Ga4Al3N5P2 (#8), neutral nitrogen vacancy (V_N) (site 5 of 5), supercell size: 28 atoms, reference: pure elements by PBEsol -> E_f 3.1 eV
silver aluminum telluride (AgAlTe2) (#122) by MVS -> calculated largest E_g near the Fermi energy 2.659 eV, calculated ε(lowest unoccupied) − ε(highest occupied) 2.659 eV; vs lab value: band gap = 2.35 eV (chalcopyrite)
Ti2CuAu3 (#99) by r2SCAN -> cell length a 3.368 Å, cell length c 8.476 Å, D_calc 12.95 g/cm^3, average distance from each atom to its closest neighbor 2.713 Å, average distance from Ti to its 10 nearest neighbors 2.779 Å
(0 1 0) YCuSTe surface (#14), film thickness 7.4 Å by SevenNet-0+D3(BJ) (machine-learned potential) -> surface energy per unit area 0.9 J/m²